First-principles data

Bi₂InS₄I in C2/m, (010) face, thickness t = 5.9 Å by PBEsol => electron affinity χ 4.3 eV
TiS₃ (titanium trisulfide), ultrathin sheet by WC => electron affinity χ 5.1 eV
MgPb₄Se₅ in C2/m, (010) face, thickness t = 8.4 Å by HSE06 => electron affinity χ 3.2 eV
Sc₂InAl₂N₅ in Imm2, (010) face, thickness t = 4.4 Å by HSE06 => electron affinity χ 1.9 eV
ZnGaBi in F4̄3m, (110) face, thickness t = 18.6 Å by r2SCAN => electron affinity χ 4.1 eV
KMoPO₅Cl in P4/nmm, (100) face, thickness t = 6.4 Å by r2SCAN+SOC => electron affinity χ 3.5 eV
AgBO₂ (silver metaborate) in I4̄2d, (110) face, thickness t = 14.8 Å by revTPSS => electron affinity χ 4.3 eV
Rb₂NiBr₅ in I4mm, (100) face, thickness t = 7.4 Å by PBEsol => electron affinity χ 5.4 eV